{"compound": "silver palladium fluoride (AgPd2F5)", "space_group": "C2/m", "method": "r²SCAN+rVV10", "volume per atom [Å³/atom]": 14}
{"compound": "iron tin silicide (Fe6Sn2Si)", "space_group": "P-62m", "method": "DFT-r2SCAN", "incompressibility [GPa]": 117}
{"compound": "MgO", "space_group": "Fm-3m", "system": "interstitial Be", "method": "a hydrogen-like model (on r²SCAN's band mass)", "remark": "a hydrogen-like estimate", "donor CTL below the CB minimum [eV]": 0.05, "deepest defect transition level, from the nearer of the VBM and CBM [eV]": 0.21}
{"compound": "defect chalcopyrite cadmium indium telluride", "space_group": "I-4", "system": "neutral V_Te defect, Te-rich conditions", "method": "r²SCAN+rVV10", "energy of formation [eV]": 2.0}